Calculated properties

AlN, Hf atom occupying an Al lattice site adjacent to a N monovacancy (Hf$_\text{Al}$–V$_\text{N}$), charge -1, spin 1/2, about C1 symmetry, nucleus: Al with 4 N at 1.87 to 1.90 Å, 5.28 Å from the atom with the most spin by r2SCAN on HSE06 geometries (remark: the isotropic part lacks core polarization) → a$_{iso}$(²⁷Al) 29.3 MHz, ²⁷Al anisotropic hyperfine constant b (A∥ = a + 2b) 2.05 MHz
alpha-Al$_2$O$_3$, Si atom occupying an Al lattice site adjacent to a Zr atom occupying an Al lattice site (Si$_\text{Al}$–Zr$_\text{Al}$), charge +1, spin 1/2, about C1 symmetry, nucleus: Al with 6 O at 1.84 to 1.98 Å, 3.66 Å from the atom with the most spin by DD-PBE0 on HSE06 geometries (remark: this charge is never the stable one; the isotropic part lacks core polarization) → a$_{iso}$(²⁷Al) 10.2 MHz, ²⁷Al anisotropic hyperfine constant b (A∥ = a + 2b) 0.74 MHz